Computed values

With r2SCAN, we obtain for an O atom (of a hydroxyl; neighbours Zn at 1.99 Å (which has 4 O), In at 2.32 Å (6 O); H at 0.962 Å; 0.96 Å from the defect) at interstitial H (charge -1; as a hydroxyl; nearest metals Zn at 2.5 Å, Ga at 2.7 Å, Ga at 2.8 Å, Zn at 2.8 Å and In at 2.9 Å) in amorphous InGaZnO4 generated with a cooling rate of 3 K/ps (remark: such values missed their lab check; a learned potential made the glass; metals trap two of the electrons, and in HSE06 such forms are almost never as stable as charge +1) a nuclear quadrupole coupling constant C_Q of ¹⁷O of -7.00 MHz and an EFG tensor asymmetry of 0.29.